Calculated properties

## SnZr<sub>2</sub>Ba<sub>3</sub>O<sub>9</sub> [P-3m1]
GGA-PBEsol results
density: 6.597 g cm⁻³
average nearest-neighbor distance: 2.248 Å
lattice constant a: 5.881 Å
c-axis length: 7.202 Å
mean nearest-neighbour (NN) distance of tin for a coordination number of 6: 2.069 Å
mean nearest-neighbour (NN) distance of zirconium for a coordination number of 6: 2.084 Å

## W3MoS6O2 [Cm]
DFT-LDA results
remark: doubtful: it includes the strain energy of another functional's geometry
formation enthalpy: -1.38 eV atom⁻¹